Within r2SCAN, Lu2MnS4 (Fd-3m) is found to have a net magnetic moment of 0.0 μB per atom.

ordered Sr1.5Ca1.5Cd (P4/mmm) was studied in r2SCAN, where its net magnetic moment equals 0.0 μB per atom.